Calculated properties

crystal & space group & case & functional & calculated energy band gap [eV] \\
\hline
AuPS2 & Cm & - & rev-vdW-DF2 & 0.43 \\
YWF$_6$ (yttrium tungsten fluoride) & Fm$\bar{3}$m, cubic & - & r²SCAN & 0.00 \\
ordered In$_{0.2}$Ga$_{0.8}$P$_{0.4}$As$_{0.6}$ & R3m, rhombohedral & biaxially strained by -1.2% in the (0001) plane & AM05 & 0.72 \\
GaLiSeS & I2$_1$2$_1$2$_1$, orthorhombic & biaxially strained by +0.75% in the (001) plane & GW (G0W0 from HSE06) & 4.45 \\